DFT results

compound & space group & functional & remark & energy of mixing from BaMg2AuSi and BaMg2AgSi in the I4mm structure [meV/atom] \\
\hline
AgAuBa$_{2}$Mg$_{4}$Si$_{2}$ & Amm2 & r²SCAN+rVV10 & doubtful: it includes the strain energy of another functional's geometry & -0.125 \\